Calculated properties

According to r²SCAN+rVV10, KCl2 (C2/m) has an electron DOS effective mass of 5.1 m_e, a conduction-band effective DOS at 300 K of 2.9e+20 cm⁻³, a spacing of the two lowest CBs of 2.74 eV, a hole effective mass mh* of 1.3 m_e, a valence-band density-of-states effective mass of 4.3 m_e and a VB effective density of states at 300 K of 2.2e+20 cm⁻³.